DFT results

r2SCAN-L run on Hf3Zr3GaBi2 (P-62m), (10-10) surface plane, 19.7 Å film finished: vacuum work function = 3.63 eV
PBEsol run on SrCa2Zn5Ga4 (C2) finished: density = 5.670 g/cm3, mean nearest-neighbour (NN) spacing = 2.760 Å, cell length a = 9.657 Å, lattice parameter b = 5.504 Å, length of lattice vector c = 9.134 Å, lattice parameter β (conventional cell) = 111.1 °